Computed values

formula & space group & method & excess enthalpy over a mechanical mixture of Imm2 Zr$_{2}$As$_{2}$TeSe and Imm2 Zr$_{2}$P$_{2}$TeSe [meV atom⁻¹] \\
\hline
Zr$_{2}$AsPTeSe & Cm & hybrid DFT (HSE06) & 0.420 \\